## Cd5S3Te2 [Imm2]
HSE06 results
a-axis lattice constant: 4.348 Å
unit cell dimension b: 21.89 Å
cell parameter along the c axis: 6.107 Å
density ρ: 5.220 g/cm3
average nearest-neighbor distance: 2.606 Å
shortest Cd–neighbor distance in the first coordination shell: 2.542 Å

## Ni₃Co₄Pt [Pmm2]
SevenNet-0 (machine-learned potential) results
Voigt–Reuss–Hill shear modulus: 76.33 GPa
VRH Young's modulus: 205.2 GPa
ν_H: 0.344
longitudinal sound velocity v_l (polycrystalline): 5.432 km s⁻¹
polycrystalline transverse sound velocity: 2.650 km s⁻¹
θ_D^el: 391.6 K

## CsLuCl2Br2 [R3m], at 1 GPa
r2SCAN results
volume: 32.4 Å3/atom

## Ag₅SbS₄ [C2/m], +1% [100] uniaxial strain
SOGGA results
E_strain: 0.425 meV atom⁻¹
longitudinal stress in uniaxial tension (+) or compression (−): 0.740 GPa

## Au₆Hf₄CdMg₃ [Pm]
PBEsol results
remark: doubtful: the average over energy may be far from the value at the Fermi level itself, and can even change the other way
D(E) averaged from about 0.4 eV below to about 0.4 eV above E_F: 0.601 states/eV per atom

## CdAl₇Ir₂Ba₂ [P2/m]
LDA results
D(E) averaged from about 0.4 eV below to about 0.4 eV above E_F: 0.433 states/eV per atom

## CuGeOS [P4/nmm]
LDA results
remark: doubtful: it includes the strain energy of another functional's geometry
ΔH_f: -0.62 eV per atom

## CoSc₂As [Amm2], (010) in-plane biaxial strain of +1.2%
r2SCAN results
D(E) averaged from about 0.2 eV below to about 0.2 eV above E_F: 0.574 states/eV per atom
mean Fermi velocity ⟨v_F⟩: 1.962 10⁵ m/s
E_strain: 2.307 meV atom⁻¹
average of the two in-plane principal stresses (tension taken as positive): 2.106 GPa

## Si₂H₂Cl₄ [P2₁/c]
HSE06+D3(BJ) results
volume: 22.8 Å3/atom

## CsRb2MnO4 [I-42m], at 0.5 GPa
LDA results
highest spin moment of any atom: 1.529 μB

## Mg₂BaSi₂O₇ [C2/c], (001) in-plane biaxial strain of +4.5%, no out-of-plane cell relaxation
rigid-ion Morse (force field) results
E_strain: 15.65 meV atom⁻¹
average of the two in-plane principal stresses (tension taken as positive): 3.099 GPa

## C₄Br₄S₃ [P1̄], at a pressure of 1 GPa
LDA results
calculated VBM–CBM gap: 1.18 eV

## rhombohedral perovskite CuLaO₃, (0001) in-plane biaxial strain of +1%
v2-sregTM results
D(E) averaged from about 0.2 eV below to about 0.2 eV above E_F: 0.270 states/eV per atom

## CeRuCo [Imma]
PBEsol results
density ρ: 10.55 g/cm3
average nearest-neighbor distance: 2.606 Å
unit cell dimension b: 5.339 Å
cell parameter along the c axis: 7.495 Å
mean distance between the cobalt site and the 6 closest atoms: 2.511 Å

## half-Heusler HfIrSb [F-43m]
LDA results
calculated VBM–CBM gap: 0.90 eV

## Si5Se5S [Cm]
PBEsol results
calculated VBM–CBM gap: 0.00 eV